Calculations on Bi2TeS2 [R3m] with Boltzmann equation in r2SCAN+rVV10 yield a fractional contribution of intermode tunnelling to κ$_{ph}$ at T = 300 K from the phonon Boltzmann equation in r2SCAN of 10.00 %, a lattice thermal conductivity anisotropy ratio κ$_{max}$/κ$_{min}$ at 300 K (BTE, r2SCAN) of 2.57, a 300 K lattice thermal conductivity (LTC) in the lowest-κ direction from r2SCAN Boltzmann transport calculations of 0.82 W/mK, a r2SCAN BTE mode-averaged phonon linewidth normalized by frequency at 300 K of 4.60 % and a r²SCAN+rVV10 κ$_l$,avg at T = 300 K of 1.7 W/mK.
With r2SCAN, we obtain for GePS [Pnna] a rigidity modulus of 16 GPa and a Young's modulus (Y) of 39 GPa.
With r2SCAN, we obtain for CaIr$_2$P$_2$ [I4/mmm] a ρ of 10.33 g/cc, a decomposition energy ΔE$_d$ (compound minus competing phases) of 172 meV per atom, a cohesive energy (E$_{coh}$) of 5.47 eV/atom and a density of states at the Fermi level of 0.39 per eV per atom.
Calculations on the (101) facet of LiGaNbN$_3$ [P2$_1$] with r2SCAN yield a surface energy per unit area of 1.06 J/m^2.